Q: What does WC give for the In₂GaAs₂Sb (112̄0) surface in P3m1, no. 156 (4.3 Å slab)?
A: The ionization potential is 5.04 eV.

Q: What does HSE06+D3(BJ) give for the ordered Cd₀.₅Zn₀.₅S (112̄0) surface in P3m1, no. 156 (3.9 Å slab)?
A: The ionization potential is 6.91 eV.

Q: What does r2SCAN+rVV10 give for the (110) surface of zinc-blende ScN in F-43m (8.6 Å film)?
A: The ionization potential is 3.73 eV.

Task: estimate the DFT-PBEsol result for the (112̄0) facet of lanthanum lutetium oxide (LaLuO₃) in P3m1, no. 156 (5.6 Å slab).
Answer: ionization potential 3.95 eV

Task: estimate the DFT-PBEsol result for the 3C-silicon carbide (110) surface in F4̄3m, no. 216 (12.3 Å thick hydrogen-passivated film).
Answer: ionization potential 5.06 eV

Task: estimate the DFT-PBE result for the CdAs (001) surface in Pbca, no. 61 (8.2 Å slab).
Answer: ionization potential 4.54 eV

Task: estimate the HSE06@PBE result for a free-standing 2D crystal of ordered Sn₀.₅Ge₀.₅S in Pmc2₁, no. 26 (number of layers: 1) (remark: doubtful).
Answer: ionization potential 5.05 eV

Task: estimate the DFT-PBEsol result for a film, in (110) orientation, of indium arsenide (InAs) (thickness ~11 Å, P replacing the outermost As atoms).
Answer: ionization potential 5.02 eV